Task: estimate the optB88-vdW result for SnLaMg(100) surface (P4/nmm, no. 129) (d_slab = 9.2 Å).
Answer: near-Fermi-level density of states (DOS, window half-width ≈ 0.2 eV) 0.977 states/eV per atom

Q: What does DFT-PBEsol give for KLiHgF6 (P312)?
A: The near-Fermi-level density of states (DOS, window half-width ≈ 0.2 eV) is 1.131 states/eV per atom.

Q: What does vdW-DF give for Zr2N(110) surface (I4_1/amd, no. 141) (d_slab = 7.9 Å)?
A: The near-Fermi-level density of states (DOS, window half-width ≈ 0.2 eV) is 0.790 states/eV per atom.

Q: What does DFT-HSE06 give for the (001) surface of Nb2VC2 (C2/m) (5.5 Å film)?
A: The near-Fermi-level density of states (DOS, window half-width ≈ 0.2 eV) is 0.486 states/eV per atom.

Q: What does DFT-HSE06 give for InAuSr(010) surface (Pnma, no. 62) (d_slab = 4.7 Å)?
A: The near-Fermi-level density of states (DOS, window half-width ≈ 0.2 eV) is 0.501 states/eV per atom.

Q: What does DFT-PBEsol give for AlGa2Pd4Sc(10-10) surface (R-3m, no. 166) (d_slab = 6.3 Å)?
A: The near-Fermi-level density of states (DOS, window half-width ≈ 0.2 eV) is 0.554 states/eV per atom.

Q: What does r2SCAN+rVV10 give for TiScSi (P4/nmm, no. 129)?
A: The near-Fermi-level density of states (DOS, window half-width ≈ 0.2 eV) is 0.775 states/eV per atom.

Q: What does DFT-PBEsol give for RhV2C(11-20) surface (P6_3/mmc, no. 194) (d_slab = 7.1 Å)?
A: The near-Fermi-level density of states (DOS, window half-width ≈ 0.2 eV) is 0.913 states/eV per atom.

Q: What does DFT-PBEsol give for AlCu6Co(11-20) surface (R-3m, no. 166) (d_slab = 4.0 Å)?
A: The near-Fermi-level density of states (DOS, window half-width ≈ 0.2 eV) is 0.728 states/eV per atom, the spin polarization ratio near the Fermi energy is -50.41 % and the max. atomic spin moment m_s is 1.502 Bohr magnetons.

Q: What does DFT (LDA) give for NbSrO3(11-20) surface (R-3c, no. 167) (d_slab = 11.4 Å)?
A: The near-Fermi-level density of states (DOS, window half-width ≈ 0.2 eV) is 0.345 states/eV per atom.

Q: What does DFT-PBEsol give for Pt3Fe(10-10) surface (P6_3/mmc, no. 194) (d_slab = 9.5 Å)?
A: The near-Fermi-level density of states (DOS, window half-width ≈ 0.2 eV) is 1.210 states/eV per atom, the spin polarization ratio near the Fermi energy is -21.08 % and the max. atomic spin moment m_s is 3.228 Bohr magnetons.

Task: estimate the DFT-HSE06 result for ScHfRuCo (F-43m).
Answer: near-Fermi-level density of states (DOS, window half-width ≈ 0.2 eV) 0.207 states/eV per atom and average Fermi velocity 4.118 10⁵ m/s